Q: What does r2SCAN ΔSCF on r2SCAN+rVV10 geometries give for an F atom (in ClF2; bonded to Cl; F-Cl 1.64 Å) of reacted ClF3 (split into ClF2HO (with OH from the slab, with no bond to the surface) and F (on Si)) on α-cristobalite SiO2(101) with 4.9 single silanols per nm² (coverage 0.61 per nm²) (remark: its lab check passed, but had no case like this; other products may be lower; less sure, as electrons probably drifted into a level that the hole pulls down)?
A: The core-level F 1s binding energy (from the vacuum level of the adsorbate-free surface, calibrated to one measured line) is 692.40 eV.

Task: estimate the HSE06 on r2SCAN geometries result for an In atom (with a share of the trapped electrons; neighbours O at 2.11, 2.17 and 2.25 Å; nearest metal Zn at 2.56 Å; 3.93 Å from the defect) at interstitial H (charge -1; as a hydroxyl; nearest metals Ga at 2.3 Å, In at 2.4 Å, Ga at 2.4 Å, Ga at 2.6 Å and In at 3.0 Å) in amorphous InGaZnO4 (remark: such values missed their lab check, which had only other elements; a learned potential made the glass; metals trap two of the electrons, and in HSE06 such forms are almost never as stable as charge +1; includes a lasting rearrangement of the glass).
Answer: quadrupole coupling C_Q of ¹¹⁵In -430 MHz and field-gradient asymmetry η 0.40